First-principles data

When the (010) facet of ScIn2AlN4 (#8) (5.1 Å slab) is calculated with PET-OMAD-S+D3(BJ) (machine-learned potential), the surface energy is 2.0 J/m2.
When the (100) facet of TaNb3N4 (#44) (4.4 Å slab) is calculated with GGA-PBE (remark: doubtful: it includes the strain energy of another functional's geometry), the surface energy is 2.5 J/m2.
When the (010) facet of Ta2O5 (#65) (19.7 Å slab) is calculated with GGA-PBE, the surface energy is 0.6 J/m2.
When the (11-20) facet of Al5PAs3Sb (#160) (4.0 Å slab) is calculated with PBE+D3(BJ) (remark: doubtful: it includes the strain energy of another functional's geometry), the surface energy is 0.7 J/m2.